Relaxed structures from a DFT study of these cases:
- interstitial O in TiSi (Pnma)
- interstitial O next to a vacancy of Ti in TiSi (Pnma)
- off-center O on Si's site in TiSi (Pnma)

They can include metastable forms and reference structures, such as a clean host or a free molecule. Learned potentials proposed many of the starting structures, and made any amorphous part.

A periodic cell (OSi96Ti96), relaxed in r2SCAN:
193
Lattice="0 -10.8938 9.9812 0 10.8938 9.9812 -13.0156 0 -9.9812" pbc="T T T"
Si -12.749 -2.742 -6.763
Ti -10.931 -0.967 -6.817
Si -12.8 0.883 -6.737
Si -9.457 0.882 -5.644
Ti -11.872 -2.726 -4.357
Ti -11.861 0.901 -4.349
Ti -11.872 4.544 -4.349
Si -10.045 -0.93 -4.248
Si -10.043 2.73 -4.249
Si -6.789 -0.905 -3.219
Ti -8.607 -2.728 -3.135
Ti -8.616 0.905 -3.126
Ti -10.918 -4.503 -1.875
Ti -4.392 -0.903 -1.857
Ti -10.908 6.351 -1.858
Si -12.727 -6.348 -1.779
Si -12.742 -2.714 -1.776
Si -6.209 -2.712 -1.776
Ti -10.914 -0.902 -1.85
Si -12.735 0.909 -1.77
Si -6.217 0.909 -1.772
Ti -10.911 2.721 -1.849
Si -12.732 4.537 -1.773
Si -12.733 8.163 -1.774
Si -9.447 -6.264 -0.805
Si -9.474 -2.706 -0.726
Si -9.477 0.91 -0.718
Si -2.965 0.908 -0.721
Si -9.476 4.536 -0.724
Ti -7.633 -4.503 -0.639
Ti -7.648 -0.901 -0.637
Ti -7.652 2.723 -0.639
Ti -11.939 -10.004 0.643
Si -9.994 -8.029 0.595
Ti -11.872 -6.322 0.629
Ti -11.876 -2.714 0.634
Ti -5.359 -2.717 0.64
Ti -11.873 0.909 0.641
Ti -5.359 0.908 0.64
Ti -11.874 4.535 0.639
Ti -5.358 4.534 0.638
Ti -11.883 8.155 0.639
Si -10.05 -4.514 0.713
Si -10.048 -0.902 0.725
Si -3.539 -0.91 0.721
Si -10.048 2.723 0.724
Si -3.537 2.724 0.721
Si -10.049 6.346 0.721
O -10.348 -9.274 1.676
Ti -8.594 -6.291 1.828
Si -6.778 -4.523 1.774
Si -6.788 -0.904 1.775
Si -0.303 -0.926 1.782
Si -6.789 2.721 1.772
Si -6.784 6.343 1.773
Ti -8.61 -2.714 1.852
Ti -2.121 -2.734 1.857
Ti -8.613 0.909 1.854
Ti -2.123 0.905 1.857
Ti -8.612 4.535 1.853
Ti -8.601 8.152 1.857
Ti -10.911 -4.537 3.132
Ti -4.397 -4.541 3.137
Ti -10.91 -0.908 3.133
Ti -4.398 -0.908 3.137
Ti -10.911 2.723 3.133
Ti -4.394 2.723 3.135
Ti -4.39 6.349 3.135
Ti -10.91 6.352 3.131
Ti -10.962 -8.16 3.188
Si -6.224 -6.351 3.217
Si -12.755 -6.331 3.214
Si -12.733 -2.719 3.215
Si -6.218 -2.718 3.222
Si -12.733 0.909 3.216
Si -6.219 0.909 3.219
Si -12.733 4.537 3.215
Si -6.216 4.534 3.217
Si -6.203 8.152 3.225
Si -9.468 -6.356 4.255
Si -2.971 -6.357 4.27
Si -9.476 -2.722 4.264
Si -2.979 -2.73 4.272
Si -9.479 0.909 4.26
Si -2.971 0.907 4.274
Ti -7.653 2.724 4.348
Si -9.478 4.536 4.258
Si -2.97 4.541 4.273
Si -9.463 8.159 4.267
Ti -7.634 9.973 4.343
Ti -7.648 -8.178 4.352
Ti -7.65 -4.534 4.351
Ti -1.153 -4.546 4.351
Ti -7.653 -0.905 4.352
Ti -1.165 -0.929 4.358
Ti -1.153 2.735 4.362
Ti -7.648 6.347 4.351
Ti -5.355 -9.987 5.634
Ti -5.363 -6.356 5.631
Ti -11.87 -2.727 5.627
Ti -5.364 -2.726 5.634
Ti -11.873 0.907 5.626
Ti -5.364 0.907 5.634
Ti -11.87 4.544 5.626
Ti -5.36 4.539 5.632
Ti -5.351 8.172 5.635
Si -3.538 -8.17 5.713
Si -10.045 -4.541 5.709
Si -3.543 -4.542 5.715
Si -10.051 -0.91 5.709
Si -3.546 -0.909 5.716
Si -10.046 2.724 5.713
Si -3.543 2.723 5.716
Si -10.046 6.356 5.705
Si -3.538 6.354 5.715
Si -6.792 -8.173 6.765
Ti -8.612 -6.351 6.846
Ti -2.108 -6.354 6.845
Si -6.792 -4.541 6.765
Si -0.291 -4.535 6.76
Ti -8.615 -2.727 6.841
Ti -2.114 -2.723 6.845
Si -6.789 -0.913 6.769
Si -0.29 -0.906 6.762
Ti -8.599 0.9 6.809
Ti -2.111 0.909 6.848
Si -6.792 2.725 6.764
Si -0.284 2.722 6.765
Ti -2.109 4.537 6.848
Ti -8.595 4.551 6.804
Si -6.78 6.363 6.763
Si -0.287 6.353 6.764
Ti -2.11 8.168 6.847
Ti -4.396 -8.17 8.126
Ti -4.398 -4.543 8.127
Ti -10.915 -0.915 8.124
Ti -4.402 -0.909 8.13
Ti -10.894 2.727 8.145
Ti -4.406 2.726 8.13
Ti -4.398 6.356 8.126
Si -6.22 -6.358 8.207
Si -6.221 -2.729 8.211
Si -12.736 0.907 8.19
Si -6.227 0.909 8.211
Si -6.225 4.546 8.207
Si -9.439 0.888 9.168
Ti -1.144 -8.172 9.341
Si -2.963 -6.356 9.258
Ti -7.651 -4.546 9.344
Ti -1.146 -4.535 9.336
Si -9.474 -2.736 9.252
Si -2.968 -2.723 9.258
Ti -1.15 -0.903 9.341
Si -2.975 0.909 9.261
Ti -7.677 2.733 9.346
Ti -1.15 2.724 9.341
Si -2.973 4.538 9.26
Ti -1.149 6.351 9.34
Si -2.969 8.169 9.26
Ti -1.147 9.978 9.341
Ti -7.643 -0.917 9.359
Ti -5.35 -2.743 10.619
Ti -5.365 0.911 10.628
Ti -5.367 4.539 10.622
Si -3.534 -4.542 10.701
Si -10.044 -0.956 10.69
Si -3.542 -0.908 10.702
Si -3.544 2.724 10.703
Si -3.545 6.351 10.702
Si -0.302 -8.157 11.765
Ti -2.112 -6.35 11.839
Si -0.293 -4.525 11.751
Ti -2.113 -2.719 11.836
Si -6.743 -0.949 11.759
Si -0.29 -0.904 11.753
Ti -2.113 0.909 11.836
Si -6.805 2.727 11.765
Si -0.29 2.723 11.753
Ti -2.114 4.537 11.837
Si -0.296 6.346 11.752
Ti -8.53 0.833 11.875
Ti -4.381 -0.915 13.12
Ti -4.397 2.729 13.116
Si -6.197 0.901 13.201
Ti -1.15 -4.53 14.334
Si -2.965 -2.725 14.253
Ti -1.146 -0.907 14.33
Si -2.965 0.911 14.251
Ti -1.145 2.725 14.332
Si -3.532 -0.907 15.694
Si -0.288 -0.914 16.739
Si -0.283 2.729 16.742
Ti -2.105 0.911 16.826

A periodic cell (OSi96Ti96), relaxed in r2SCAN:
193
Lattice="0 -10.8938 9.9812 0 10.8938 9.9812 -13.0156 0 -9.9812" pbc="T T T"
Si -12.729 -2.722 -6.765
Ti -10.915 -0.906 -6.841
Si -12.738 0.908 -6.765
Si -9.479 0.908 -5.694
Ti -11.868 -2.725 -4.352
Ti -11.868 0.908 -4.351
Ti -11.868 4.541 -4.352
Si -10.048 -0.912 -4.26
Si -10.048 2.728 -4.26
Si -6.791 -0.911 -3.206
Ti -8.614 -2.731 -3.131
Ti -8.616 0.908 -3.131
Ti -10.905 -4.545 -1.853
Ti -10.902 -0.912 -1.851
Ti -4.402 -0.912 -1.853
Ti -10.902 2.727 -1.851
Ti -10.905 6.36 -1.853
Si -12.747 -6.345 -1.776
Si -12.721 -2.729 -1.774
Si -6.225 -2.732 -1.763
Si -12.72 0.908 -1.775
Si -6.223 0.908 -1.766
Si -12.721 4.544 -1.774
Si -12.747 8.161 -1.776
Si -9.469 -6.37 -0.717
Si -9.473 -2.732 -0.718
Si -9.475 0.908 -0.721
Si -2.973 0.908 -0.722
Si -9.473 4.548 -0.718
Ti -7.651 -4.554 -0.632
Ti -7.655 -0.911 -0.641
Ti -7.655 2.727 -0.641
Ti -11.926 -9.986 0.636
Ti -11.876 -6.355 0.634
Ti -11.865 -2.73 0.642
Ti -5.361 -2.731 0.643
Ti -11.868 0.908 0.641
Ti -5.362 0.908 0.639
Ti -11.865 4.545 0.642
Ti -5.361 4.546 0.643
Ti -11.876 8.17 0.634
Si -10.079 -8.181 0.715
Si -10.043 -4.549 0.726
Si -10.046 -0.911 0.722
Si -3.541 -0.91 0.721
Si -10.046 2.727 0.722
Si -3.541 2.726 0.721
Si -10.043 6.365 0.726
Si -6.791 -4.544 1.78
Si -6.795 -0.911 1.764
Si -0.297 -0.913 1.777
Si -6.795 2.727 1.764
Si -6.791 6.36 1.78
Ti -8.614 -6.378 1.86
Ti -8.616 -2.728 1.858
Ti -2.111 -2.726 1.855
Ti -8.617 0.908 1.851
Ti -2.114 0.908 1.852
Ti -8.616 4.544 1.858
Ti -8.614 8.193 1.86
Ti -10.915 -8.172 3.14
Ti -10.907 -4.544 3.135
Ti -4.386 -4.523 3.136
Ti -10.908 -0.91 3.132
Ti -4.4 -0.907 3.132
Ti -10.908 2.725 3.132
Ti -4.4 2.723 3.132
Ti -4.386 6.339 3.136
Ti -10.907 6.359 3.135
Si -12.729 -6.356 3.217
Si -12.728 -2.727 3.218
Si -6.223 -2.722 3.215
Si -12.729 0.908 3.216
Si -6.229 0.908 3.197
Si -12.728 4.543 3.218
Si -6.223 4.537 3.215
Si -6.197 -6.313 3.271
Si -6.197 8.129 3.271
Si -9.474 -6.354 4.269
Si -2.965 -6.346 4.275
Ti -1.144 -4.535 4.35
Si -9.483 -2.724 4.267
Si -2.963 -2.716 4.27
Ti -7.662 -0.908 4.333
Si -9.481 0.908 4.26
Si -2.963 0.908 4.262
Ti -7.662 2.723 4.333
Si -9.483 4.54 4.267
Si -2.963 4.532 4.27
Si -9.474 8.17 4.269
Ti -7.649 -8.166 4.372
Ti -7.658 -4.527 4.361
Ti -1.143 -0.908 4.354
Ti -1.143 2.723 4.354
Ti -7.658 6.343 4.361
Ti -7.649 9.982 4.372
Ti -5.354 -9.986 5.647
Ti -11.875 -2.722 5.631
Ti -5.359 -2.727 5.627
Ti -11.88 0.908 5.628
Ti -5.363 0.908 5.587
Ti -11.875 4.538 5.631
Ti -5.359 4.543 5.627
Si -3.536 -8.166 5.717
Ti -5.352 -6.347 5.659
Si -10.05 -4.538 5.714
Si -3.534 -4.531 5.717
Si -10.052 -0.904 5.705
Si -3.539 -0.904 5.714
Si -10.052 2.72 5.705
Si -3.539 2.719 5.714
Si -3.534 6.346 5.717
Si -10.05 6.354 5.714
Ti -5.352 8.163 5.659
Si -6.795 -0.925 6.723
Si -6.795 2.74 6.723
Si -6.791 -8.167 6.775
Ti -2.112 -6.346 6.848
Si -6.795 -4.529 6.776
Si -0.286 -4.535 6.761
Ti -8.625 -2.718 6.843
Ti -2.102 -2.718 6.845
Si -0.276 -0.909 6.765
Ti -2.092 0.908 6.836
Si -0.276 2.725 6.765
Ti -8.625 4.533 6.843
Ti -2.102 4.534 6.845
Si -6.795 6.344 6.776
Si -0.286 6.351 6.761
Ti -2.112 8.161 6.848
Ti -8.614 -6.348 6.85
Ti -8.609 0.908 6.851
Si -6.151 0.908 8.038
Ti -4.402 -8.167 8.129
Ti -4.403 -4.526 8.13
Ti -10.944 -0.947 8.099
Ti -4.384 -0.907 8.136
Ti -4.384 2.723 8.136
Ti -10.944 2.762 8.099
Ti -4.403 6.342 8.13
Si -6.225 -6.347 8.218
Si -6.236 -2.7 8.22
Si -12.748 0.908 8.195
Si -6.236 4.516 8.22
Si -9.66 0.908 9.18
Ti -1.149 -8.168 9.339
Si -2.972 -6.351 9.259
Ti -7.651 -4.524 9.349
Ti -1.146 -4.536 9.342
Si -9.469 -2.708 9.264
Si -2.957 -2.725 9.258
Ti -1.125 -0.917 9.34
Si -2.921 0.908 9.251
Ti -1.125 2.733 9.34
Si -2.957 4.541 9.258
Ti -1.146 6.351 9.342
Si -2.972 8.166 9.259
Ti -1.149 9.983 9.339
Ti -7.658 -0.804 9.365
Ti -7.658 2.619 9.365
O -7.249 0.908 10.423
Ti -5.347 -2.71 10.629
Ti -5.285 0.908 10.573
Ti -5.347 4.526 10.629
Si -3.536 -4.537 10.703
Si -10.079 -0.897 10.697
Si -3.502 -0.916 10.699
Si -3.502 2.731 10.699
Si -3.536 6.353 10.703
Si -0.297 -8.165 11.758
Ti -2.111 -6.352 11.837
Si -0.283 -4.541 11.755
Ti -2.103 -2.732 11.842
Si -0.28 -0.912 11.755
Ti -8.671 0.908 11.816
Ti -2.099 0.908 11.846
Si -0.28 2.728 11.755
Ti -2.103 4.548 11.842
Si -0.283 6.356 11.755
Si -6.731 -0.991 11.885
Si -6.731 2.807 11.885
Ti -4.374 -0.911 13.121
Ti -4.374 2.727 13.121
Si -6.196 0.908 13.241
Ti -1.144 -4.543 14.331
Si -2.965 -2.732 14.257
Ti -1.147 -0.912 14.326
Si -2.959 0.908 14.262
Ti -1.147 2.728 14.326
Si -3.536 -0.912 15.698
Si -0.302 -0.912 16.738
Si -0.302 2.727 16.738
Ti -2.116 0.908 16.83

A periodic cell (OSi96Ti96), relaxed in r2SCAN:
193
Lattice="0 -10.8938 9.9812 0 10.8938 9.9812 -13.0156 0 -9.9812" pbc="T T T"
O -11.475 0.908 -7.428
Ti -10.909 -0.972 -6.86
Si -12.743 -2.753 -6.761
Si -12.951 0.908 -6.619
Si -9.44 0.908 -5.669
Ti -11.865 -2.73 -4.354
Ti -11.865 4.546 -4.354
Si -10.044 -0.915 -4.265
Ti -11.862 0.908 -4.268
Si -10.044 2.731 -4.265
Si -6.795 -0.908 -3.215
Ti -8.615 -2.729 -3.132
Ti -8.611 0.908 -3.125
Ti -10.906 -4.539 -1.855
Ti -10.907 -0.91 -1.851
Ti -4.401 -0.91 -1.856
Ti -10.907 2.725 -1.851
Ti -10.906 6.355 -1.855
Si -12.728 -6.356 -1.772
Si -12.729 -2.727 -1.77
Si -6.222 -2.723 -1.772
Si -12.734 0.908 -1.761
Si -6.221 0.908 -1.772
Si -12.729 4.543 -1.77
Si -12.728 8.172 -1.772
Si -9.472 -6.347 -0.732
Si -9.474 -2.724 -0.72
Si -9.476 0.908 -0.718
Si -2.973 0.908 -0.725
Si -9.474 4.539 -0.72
Ti -7.65 -4.537 -0.639
Ti -7.652 -0.907 -0.638
Ti -7.652 2.723 -0.638
Ti -11.877 -9.986 0.603
Ti -11.871 -6.361 0.647
Ti -11.867 -2.72 0.641
Ti -5.364 -2.725 0.64
Ti -11.867 0.908 0.643
Ti -5.36 0.908 0.642
Ti -11.867 4.535 0.641
Ti -5.364 4.541 0.64
Ti -11.871 8.177 0.647
Si -10.012 -8.155 0.688
Si -10.048 -4.538 0.721
Si -10.045 -0.908 0.724
Si -3.543 -0.913 0.72
Si -10.045 2.723 0.724
Si -3.543 2.729 0.72
Si -10.048 6.354 0.721
Si -6.791 -4.537 1.774
Si -0.376 -0.975 1.767
Si -6.79 -0.908 1.774
Si -6.79 2.723 1.774
Si -6.791 6.353 1.774
Ti -8.611 -6.344 1.857
Ti -2.137 -2.763 1.86
Ti -8.614 -2.723 1.855
Ti -8.612 0.908 1.854
Ti -2.108 0.908 1.854
Ti -8.614 4.538 1.855
Ti -8.611 8.16 1.857
Ti -10.909 -8.106 3.121
Ti -10.908 -4.534 3.135
Ti -4.405 -4.548 3.136
Ti -10.906 -0.908 3.135
Ti -4.393 -0.907 3.137
Ti -10.906 2.723 3.135
Ti -4.393 2.723 3.137
Ti -10.908 6.35 3.135
Ti -4.405 6.363 3.136
Si -6.221 -6.351 3.219
Si -12.743 -6.325 3.22
Si -12.731 -2.717 3.218
Si -6.218 -2.721 3.216
Si -12.73 0.908 3.215
Si -6.217 0.908 3.218
Si -12.731 4.533 3.218
Si -6.218 4.537 3.216
Si -6.221 8.167 3.219
Ti -7.641 -8.166 4.35
Si -2.973 -6.36 4.269
Si -9.46 -6.342 4.275
Si -9.473 -2.722 4.268
Si -2.989 -2.742 4.271
Ti -7.65 -0.907 4.35
Si -9.474 0.908 4.264
Si -2.957 0.908 4.269
Ti -7.65 2.723 4.35
Si -9.473 4.537 4.268
Si -2.989 4.558 4.271
Si -9.46 8.157 4.275
Ti -7.641 9.982 4.35
Ti -1.152 -4.552 4.353
Ti -7.646 -4.532 4.354
Ti -1.165 -0.968 4.363
Ti -1.165 2.783 4.363
Ti -7.646 6.347 4.354
Ti -5.361 -9.986 5.634
Ti -5.365 -6.357 5.634
Ti -11.868 -2.723 5.629
Ti -5.365 -2.726 5.632
Ti -11.87 0.908 5.621
Ti -5.36 0.908 5.631
Ti -11.868 4.539 5.629
Ti -5.365 4.542 5.632
Ti -5.365 8.173 5.634
Si -3.542 -8.172 5.713
Si -10.044 -4.534 5.717
Si -3.546 -4.547 5.717
Si -10.046 -0.906 5.71
Si -3.542 -0.91 5.713
Si -10.046 2.722 5.71
Si -3.542 2.726 5.713
Si -10.044 6.349 5.717
Si -3.546 6.363 5.717
Si -6.795 -8.17 6.767
Ti -2.11 -6.357 6.847
Ti -8.615 -6.349 6.849
Si -6.793 -4.54 6.766
Si -0.285 -4.543 6.764
Ti -8.612 -2.72 6.842
Ti -2.113 -2.732 6.846
Si -6.789 -0.908 6.762
Si -0.291 -0.917 6.773
Ti -8.607 0.908 6.832
Si -6.789 2.724 6.762
Si -0.291 2.732 6.773
Ti -8.612 4.536 6.842
Ti -2.113 4.547 6.846
Si -6.793 6.355 6.766
Si -0.285 6.358 6.764
Ti -2.11 8.172 6.847
Ti -2.112 0.908 6.852
Ti -4.401 -8.169 8.126
Ti -4.401 -4.539 8.126
Ti -10.908 -0.899 8.122
Ti -4.398 -0.908 8.126
Ti -10.908 2.715 8.122
Ti -4.398 2.723 8.126
Ti -4.401 6.355 8.126
Si -6.222 -6.355 8.209
Si -6.22 -2.725 8.206
Si -12.741 0.908 8.184
Si -6.218 0.908 8.206
Si -6.22 4.541 8.206
Si -9.472 -2.731 9.249
Si -9.459 0.908 9.244
Ti -1.155 -8.173 9.32
Si -2.971 -6.351 9.26
Ti -7.65 -4.541 9.342
Ti -1.15 -4.537 9.339
Si -2.971 -2.722 9.257
Ti -7.645 -0.91 9.337
Ti -1.147 -0.911 9.344
Si -2.969 0.908 9.261
Ti -7.645 2.726 9.337
Ti -1.147 2.726 9.344
Si -2.971 4.537 9.257
Ti -1.15 6.353 9.339
Si -2.971 8.166 9.26
Ti -1.155 9.989 9.32
Ti -5.365 -2.721 10.62
Ti -5.359 0.908 10.623
Ti -5.365 4.537 10.62
Si -3.552 -4.528 10.697
Si -10.012 -0.923 10.669
Si -3.541 -0.907 10.702
Si -3.541 2.723 10.702
Si -3.552 6.344 10.697
Si -0.376 -8.103 11.748
Si -0.289 -4.525 11.75
Si -0.289 6.34 11.75
Ti -2.137 -6.315 11.841
Ti -2.113 -2.719 11.837
Si -6.781 -0.914 11.755
Si -0.286 -0.906 11.753
Ti -8.553 0.908 11.814
Ti -2.109 0.908 11.836
Si -6.781 2.73 11.755
Si -0.286 2.721 11.753
Ti -2.113 4.535 11.837
Ti -4.398 -0.909 13.116
Ti -4.398 2.725 13.116
Si -6.212 0.908 13.199
Si -2.971 0.908 14.249
Ti -1.152 -4.526 14.334
Si -2.973 -2.718 14.251
Ti -1.149 -0.906 14.328
Ti -1.149 2.721 14.328
Si -3.542 -0.906 15.695
Si -0.286 -0.91 16.735
Si -0.286 2.725 16.735
Ti -2.109 0.908 16.822

A periodic cell (OSi96Ti95), relaxed in r2SCAN:
192
Lattice="0 -10.8938 9.9812 0 10.8938 9.9812 -13.0156 0 -9.9812" pbc="T T T"
Ti -10.875 -0.767 -6.894
Si -12.695 -2.691 -6.778
Si -12.851 0.904 -6.715
Si -9.392 0.923 -5.622
Ti -11.862 0.917 -4.35
Ti -11.869 -2.71 -4.349
Ti -11.872 4.531 -4.345
Si -10.045 -0.896 -4.249
Si -10.041 2.724 -4.232
Si -6.79 -0.899 -3.21
Ti -8.616 -2.714 -3.143
Ti -8.625 0.907 -3.084
Ti -10.904 -4.529 -1.865
Ti -4.395 -0.91 -1.856
Ti -10.916 6.336 -1.865
Si -12.714 -6.356 -1.759
Si -12.733 -2.72 -1.774
Si -6.221 -2.721 -1.774
Ti -10.914 -0.901 -1.843
Si -12.738 0.909 -1.765
Si -6.213 0.908 -1.762
Ti -10.918 2.722 -1.834
Si -12.742 4.536 -1.772
Si -12.729 8.161 -1.779
Si -9.478 -6.349 -0.727
Si -9.477 -2.72 -0.725
Si -9.482 0.909 -0.698
Si -2.969 0.905 -0.72
Si -9.475 4.536 -0.721
Ti -7.653 -4.536 -0.643
Ti -7.653 -0.906 -0.637
Ti -7.652 2.724 -0.633
Ti -11.87 -2.726 0.635
Ti -5.36 -2.722 0.638
Ti -11.871 0.908 0.646
Ti -5.36 0.908 0.645
Ti -11.873 4.54 0.637
Ti -5.36 4.537 0.641
Ti -11.855 8.19 0.618
Ti -11.887 -9.977 0.669
Ti -11.812 -6.426 0.652
Si -10.054 -4.542 0.714
Si -10.048 -0.911 0.73
Si -3.542 -0.913 0.72
Si -10.049 2.727 0.734
Si -3.542 2.725 0.721
Si -10.052 6.35 0.715
Si -9.842 -8.263 0.781
Ti -8.606 -6.316 1.841
Si -6.779 -4.536 1.766
Ti -8.612 -2.732 1.848
Si -6.792 -0.909 1.774
Si -0.288 -0.895 1.763
Si -6.792 2.725 1.776
Si -6.782 6.356 1.768
Ti -8.606 8.158 1.839
O -10.223 -9.609 1.853
Ti -2.103 -2.722 1.858
Ti -8.615 0.907 1.857
Ti -2.139 0.904 1.856
Ti -8.613 4.544 1.854
Ti -10.908 -4.55 3.133
Ti -4.397 -4.544 3.137
Ti -10.911 -0.912 3.135
Ti -4.399 -0.911 3.136
Ti -10.91 2.728 3.141
Ti -4.401 2.726 3.136
Ti -10.902 6.368 3.131
Ti -4.403 6.363 3.134
Ti -10.956 -8.225 3.165
Si -12.743 -6.356 3.215
Si -6.221 -6.373 3.181
Si -12.731 -2.732 3.208
Si -6.222 -2.728 3.215
Si -12.731 0.908 3.218
Si -6.223 0.908 3.219
Si -6.225 4.545 3.218
Si -12.726 4.55 3.215
Si -6.223 8.194 3.184
Si -9.494 8.208 4.242
Si -9.483 -6.376 4.252
Si -2.958 -6.355 4.265
Ti -7.651 -4.557 4.343
Ti -1.134 -4.526 4.348
Si -9.475 -2.733 4.259
Si -2.974 -2.732 4.268
Ti -7.656 -0.911 4.345
Si -9.482 0.911 4.26
Si -2.978 0.907 4.275
Ti -7.656 2.727 4.348
Si -9.476 4.545 4.27
Si -2.983 4.549 4.27
Ti -7.659 6.379 4.339
Ti -7.633 -8.147 4.389
Ti -1.164 -0.935 4.36
Ti -1.172 2.749 4.366
Ti -7.644 9.975 4.373
Ti -5.356 -9.982 5.629
Ti -5.365 -6.365 5.617
Ti -11.87 -2.734 5.623
Ti -5.357 -2.736 5.623
Ti -11.87 0.904 5.627
Ti -5.361 0.907 5.627
Ti -11.864 4.548 5.633
Ti -5.365 4.548 5.627
Ti -5.37 8.183 5.616
Si -3.531 -8.17 5.712
Si -10.044 -4.551 5.703
Si -3.536 -4.548 5.713
Si -10.047 -0.916 5.7
Si -3.545 -0.913 5.714
Si -10.05 2.725 5.727
Si -3.55 2.727 5.715
Si -10.044 6.373 5.7
Si -3.546 6.363 5.712
Si -6.788 -8.176 6.779
Ti -8.611 -6.357 6.845
Ti -2.099 -6.356 6.848
Si -6.786 -4.548 6.757
Si -0.28 -4.538 6.766
Ti -8.607 -2.731 6.827
Ti -2.108 -2.726 6.846
Si -6.78 -0.917 6.754
Si -0.289 -0.902 6.765
Ti -8.596 0.897 6.793
Ti -2.117 0.909 6.849
Si -6.79 2.727 6.758
Si -0.293 2.721 6.769
Ti -8.613 4.549 6.838
Ti -2.117 4.54 6.846
Si -6.793 6.363 6.756
Si -0.292 6.35 6.759
Ti -2.11 8.17 6.845
Ti -4.393 -8.17 8.127
Ti -4.393 -4.545 8.126
Ti -10.911 -0.917 8.105
Ti -4.399 -0.909 8.127
Ti -4.403 2.724 8.128
Ti -4.4 6.358 8.126
Si -6.216 -6.357 8.21
Si -6.209 -2.736 8.198
Si -12.732 0.898 8.204
Si -6.221 0.905 8.209
Ti -10.896 2.7 8.181
Si -6.22 4.547 8.203
Si -9.481 -2.756 9.225
Si -9.403 0.881 9.157
Ti -1.15 -8.173 9.34
Si -2.964 -6.355 9.261
Ti -7.647 -4.543 9.339
Ti -1.148 -4.539 9.337
Si -2.971 -2.723 9.261
Ti -7.634 -0.943 9.305
Ti -1.151 -0.907 9.342
Si -2.975 0.909 9.265
Ti -7.647 2.739 9.316
Ti -1.153 2.723 9.346
Si -2.974 4.539 9.262
Ti -1.148 6.354 9.343
Si -2.968 8.167 9.26
Ti -1.149 9.978 9.335
Ti -5.366 -2.712 10.624
Si -9.933 -0.941 10.62
Ti -5.365 0.91 10.626
Ti -5.371 4.523 10.626
Si -3.543 -4.536 10.702
Si -3.546 -0.907 10.707
Si -3.547 2.723 10.71
Si -3.544 6.351 10.705
Si -0.268 -4.556 11.737
Si -0.302 -8.179 11.761
Ti -2.11 -6.354 11.838
Ti -2.103 -2.728 11.832
Si -0.286 -0.91 11.754
Si -6.898 -0.849 11.766
Ti -2.112 0.908 11.837
Si -6.919 2.671 11.767
Si -0.285 2.726 11.759
Ti -2.103 4.543 11.834
Si -0.274 6.369 11.751
Ti -4.395 -0.892 13.116
Ti -4.391 2.717 13.118
Si -6.259 0.916 13.202
Si -2.97 -2.717 14.244
Ti -1.152 -4.537 14.326
Ti -1.141 -0.912 14.329
Si -2.955 0.911 14.251
Ti -1.135 2.729 14.337
Si -3.536 -0.903 15.692
Si -0.285 -0.915 16.738
Ti -2.1 0.911 16.831
Si -0.271 2.726 16.752
